Simulation summary

wurtzite GaN [P63mc], P on N's site next to interstitial Be, charge +1, spin 1/2, about Cs symmetry
functional: PBEsol on HSE06 geometries
remark: this charge is never the stable one
net spin on all the Be atoms: 0.23 electrons
net spin on all the Ga atoms: 0.30 electrons
net spin on all the N atoms: 0.44 electrons
net spin on all the P atoms: 0.03 electrons